First-principles data

Co$_{3}$Hf$_{2}$Sn$_{2}$ in #160 by r2SCAN → number of electrons in occupied 5p states per Sn atom 3.1, occupied Sn 5p band centre relative to E$_{F}$ -3.55 eV